* the reaction AlH(N(CH3)2)* → AlH* + N(CH3)2* on Al-terminated D023-ZrAl3(110): r2SCAN+rVV10//rev-vdW-DF2 (remark: the same calculation in rev-vdW-DF2 missed its lab check) activation barrier from the adsorbed reactant 0.84 eV
* reaction Ru(PhEt)(chd)* → Ru(cyclo[C(CH2CH2)CHCHCHCHCH])(chd)* + H* on Ru(10-15) precovered with 11.8 H per nm², 1.69 nm² cell, PhEt: ethylbenzene, chd: 1,3-cyclohexadiene: rev-vdW-DF2 (remark: this method missed its lab check on clean surfaces' barriers; an adsorbate's ring lies on the surface, and has nearly left its metal) activation barrier from the adsorbed reactant 0.85 eV
* surface step Hacac(a) → acac(a) + H(a) on a CoSi$_{2}$(110) slab terminated by both Co and Si, Hacac: acetylacetone (enol), acac: acetylacetonate: optB88-vdW//rev-vdW-DF2 (remark: the same calculation in rev-vdW-DF2 missed its lab check) activation barrier from the adsorbed reactant 0.63 eV, energy of the transition state relative to the gas-phase reactant -1.00 eV
* reaction Al(CH3CH(CH2)CH3)(Cp)* → Al(Cp)* + CH3CH(CH2)CH3* on Al/Cu-terminated θ-CuAl2(101): RPBE//rev-vdW-DF2 activation barrier from the adsorbed reactant 0.56 eV
* reaction Ni(CH2CHCH)(Cp)* → Ni(Cp)* + CH2CHCH* on Al-terminated NiAl(100): RPBE//rev-vdW-DF2 (remark: an earlier saddle may be higher) activation barrier from the adsorbed reactant 0.22 eV
* surface reaction SiH(CH$_{3}$)$_{3}$_ads → Si(CH$_{3}$)$_{3}$_ads + H_ads on Mo(110) with 8.0 × 10¹⁴ cm⁻² of preadsorbed Cl, supercell area of 1.12 nm²: r2SCAN+rVV10//rev-vdW-DF2 (remark: the same calculation in rev-vdW-DF2 missed its lab check on clean surfaces' barriers; the layer rearranges into a higher form than its reference, and a lower one may exist) activation barrier from the adsorbed reactant 0.58 eV, energy of the transition state relative to the gas-phase reactant 0.19 eV
* loss of one H atom from adsorbed CH$_{3}$CH$_{2}$CH$_{2}$CH$_{3}$ to the surface, forming CH$_{3}$CH$_{2}$CH$_{2}$CH$_{2}$* and H*, on Al-terminated Ni$_{2}$Al$_{3}$(10$\bar{1}$1): RPBE//rev-vdW-DF2 (remark: the reactant is unbound in this method, so this means little) activation barrier from the adsorbed reactant 1.16 eV
* reaction Si$_{2}$Cl$_{6}$* → 2 SiCl$_{3}$* on Si-terminated C54-TiSi$_{2}$(111) precovered with 3.7 CH$_{3}$CH(CH$_{3}$)O per nm², supercell area of 1.36 nm²: rev-vdW-DF2 (remark: this method missed its lab check on clean surfaces' barriers; the surface itself rearranges; the barrier may be too high, as the path starts above the reactants' lowest state; the layer rearranges into a higher form than its reference, and a lower one may exist; only an estimate, as no saddle converged) activation barrier from the adsorbed reactant 1.87 eV
* reaction Rh(MeCp)(chd)* → Rh(MeCp)* + chd* on Rh(111) precovered with 7.6 CO per nm², 1.57 nm² cell, chd: 1,3-cyclohexadiene: r2SCAN+rVV10//rev-vdW-DF2 (remark: the same calculation in rev-vdW-DF2 missed its lab check on clean surfaces' barriers; the barrier may be too high, as the path starts above the reactants' lowest state; the slab's lower magnetic state isn't used) activation barrier from the adsorbed reactant 1.26 eV
* elementary step CF$_{3}$C(O)CC(CF$_{3}$)O* + * → CC(CF$_{3}$)O* + CF$_{3}$CO* on Ir(100): RPBE//rev-vdW-DF2 activation barrier from the adsorbed reactant 0.90 eV
* AlI dissociation (AlI* → Al* + I*) on CoAl(110), Al/Co terminated, at an O precoverage of 6.6 per nm², supercell area of 0.91 nm²: optB88-vdW//rev-vdW-DF2 (remark: the same calculation in rev-vdW-DF2 missed its lab check on clean surfaces' barriers) activation barrier from the adsorbed reactant 0.83 eV, reverse activation barrier from the separately adsorbed products 0.42 eV
* elementary step BHF$_{2}$* + * → BHF* + F* on Pt(111): optB88-vdW//rev-vdW-DF2 (remark: the same calculation in rev-vdW-DF2 missed its lab check; only an estimate, as no saddle converged; further bonds break past the saddle; the top lies below the separated reactants or products) activation barrier from the adsorbed reactant 0.77 eV, energy of the transition state relative to the gas-phase reactant 0.63 eV
* RhCl3(ads) → RhCl2(ads) + Cl(ads) on Si-terminated RhSi(011), MnP structure with axes b < a < c, at an H precoverage of 15.2 nm⁻², periodic surface cell of 1.58 square nanometres: optB88-vdW//rev-vdW-DF2 (remark: the same calculation in rev-vdW-DF2 missed its lab check on clean surfaces' barriers; an adsorbed state may be short-lived; the saddle has no imaginary mode on a rigid slab) activation barrier from the adsorbed reactant 0.75 eV
* reaction TiCpCl3* → TiCpCl2* + Cl* on Al-terminated γ-TiAl(110) precovered with 17.5 Al per nm², supercell area of 1.37 nm²: optB88-vdW//rev-vdW-DF2 (remark: the same calculation in rev-vdW-DF2 missed its lab check on clean surfaces' barriers; an adsorbed state may be short-lived) activation barrier from the adsorbed reactant 0.07 eV
* HCl* → Cl* + H* on Si-terminated NiSi$_{2}$(111) with 5.2 Cl/nm² preadsorbed, supercell area of 1.15 nm²: optB88-vdW//rev-vdW-DF2 (remark: the same calculation in rev-vdW-DF2 missed its lab check on clean surfaces' barriers) activation barrier from the adsorbed reactant 0.46 eV, reverse activation barrier from the separately adsorbed products 1.38 eV, energy of the transition state less that on the clean surface, both relative to the gas 0.04 eV
* reaction Hf(NH3)Cp2Cl2* → Hf(HCl)(NH2)Cp2Cl* on Hf/N-terminated HfN(100): rev-vdW-DF2 (remark: this method missed its lab check; the barrier may be far too high, as the path may not begin at the reactant's lowest pose; only an estimate, as no saddle converged) activation barrier from the adsorbed reactant 2.07 eV
* reaction Sc(acac)3* → Sc(acac)2* + acac* on Al/Sc-terminated Al3Sc(111) precovered with 6.9 H per nm², 2.03 nm² cell, acac: acetylacetonate: optB88-vdW//rev-vdW-DF2 (remark: the same calculation in rev-vdW-DF2 missed its lab check on clean surfaces' barriers; the search may have missed a lower arrangement of the layer; DFT didn't follow the whole path) activation barrier from the adsorbed reactant 1.19 eV, energy of the transition state relative to the gas-phase reactant -1.34 eV, energy of the transition state less that on the clean surface, both relative to the gas 1.23 eV
* H loss from Ta(CH$_{3}$)$_{3}$(NH$_{3}$)Cl$_{2}$* to give Ta(CH$_{3}$)$_{3}$(NH$_{2}$)Cl$_{2}$* and H* on the N-terminated (10$\bar{1}$1) facet of epsilon-TaN: r2SCAN+rVV10//rev-vdW-DF2 (remark: the same calculation in rev-vdW-DF2 missed its lab check; the barrier may be far too high, as the path may not begin at the reactant's lowest pose; only an estimate, as no saddle converged; further bonds break past the saddle) activation barrier from the adsorbed reactant 1.43 eV
* the reaction SiCl(CH3)3* → SiCl(CH3)2* + CH3* on Cu(111): r2SCAN+rVV10//rev-vdW-DF2 (remark: the same calculation in rev-vdW-DF2 missed its lab check; a lower path, on which other bonds change too, may exist; only an estimate, as no saddle converged) activation barrier from the adsorbed reactant 1.26 eV, energy of the transition state relative to the gas-phase reactant 0.68 eV
* reaction Ru(acac)3* → Ru(CH3C(O)CC(CH3)O)(acac)2* + H* on Al-terminated RuAl(100) precovered with 4.3 C2H5 per nm², 1.61 nm² cell, acac: acetylacetonate: optB88-vdW//rev-vdW-DF2 (remark: the same calculation in rev-vdW-DF2 missed its lab check on clean surfaces' barriers) activation barrier from the adsorbed reactant 2.39 eV, energy of the transition state relative to the gas-phase reactant 1.09 eV, energy of the transition state less that on the clean surface, both relative to the gas 2.91 eV
* the reaction Ni(tmeda)Cl2* → Ni(tmeda)Cl* + Cl* on Ni/Si-terminated NiSi(111) precovered with 5.2 Cl per nm², 1.54 nm² cell, tmeda: tetramethylethylenediamine: optB88-vdW//rev-vdW-DF2 (remark: the same calculation in rev-vdW-DF2 missed its lab check on clean surfaces' barriers; the layer rearranges into a higher form than its reference, and a lower one may exist; the search may have missed a lower arrangement of the layer) activation barrier from the adsorbed reactant 0.04 eV
* reaction Co(tmeda)Cl2* → Co(CH3N(CH2)CH2CH2N(CH3)CH3)Cl2* + H* on Co/Si-terminated CoSi(100) precovered with 14.1 Si per nm², 1.56 nm² cell, tmeda: tetramethylethylenediamine: r2SCAN+rVV10//rev-vdW-DF2 (remark: the same calculation in rev-vdW-DF2 missed its lab check on clean surfaces' barriers; the surface itself rearranges; an adsorbed state may be short-lived; the energy of spin polarization is rev-vdW-DF2's; the slab's lower magnetic state isn't used) activation barrier from the adsorbed reactant 1.71 eV